Computed values

crystal & symmetry & system & functional & remark & result \\
\hline
KScF$_4$ & P4/mmm & - & HSE06 & - & computed smallest direct gap 7.675 eV \\
PbHgSe$_2$ & P$\bar{4}$m2 & ε$_{biax}$ = +3% in the (110) plane, all other strains zero & PET-OMat-S (machine-learned potential) & - & strain-induced change in total energy 13.68 meV/atom; average in-plane stress (tensile positive) 1.913 GPa \\
PtCoO2 & R-3m & -1.5% biaxial strain in the (10-10) plane & r2SCAN & doubtful: the average over energy may be far from the value at the Fermi level itself, and can even change the other way & electronic density of states near the Fermi level (within about 0.2 eV) 0.098 states/eV per atom \\
Ru$_5$Cr & Cmmm & - & r2SCAN & - & lowest zone-center optical phonon frequency (negative if imaginary) 109.9 cm^-1 \\
BeLiAs & P6$_3$mc & - & PET-OMAD-S (machine-learned potential) & - & bulk elastic modulus 67 GPa \\
Ag2Sb2O7 & C2/m & - & HSE06 & - & electronic density of states near the Fermi level (within about 0.4 eV) 0.205 states/eV per atom \\
ZnBeS$_2$ & I$\bar{4}$2d & - & mBEEF & - & volume 17.0 Å^3/atom \\
YMg$_2$Si$_2$ & P4/mmm & +1.6% equibiaxial strain in (001) & HSE06 & - & volume 20.7 Å^3/atom \\
CaGeSeO$_6$ & P312 & - & HISS+SOC & - & lowest zone-center optical phonon frequency (negative if imaginary) 196.4 cm^-1 \\
Li$_2$TiF$_6$ (lithium hexafluorotitanate) & P$\bar{3}$1m & +1.12% [0001]/[1$\bar{1}$00] shear strain & PBEsol & - & ε(0) 11.5 \\
CuIrSiS4 & Imma & - & optB88-vdW & - & m$_e$* 0.44 m₀ \\
Na$_2$ZrCl$_6$ (sodium hexachlorozirconate) & R$\bar{3}$ & - & HSE06+D3 & - & computed smallest direct gap 5.075 eV \\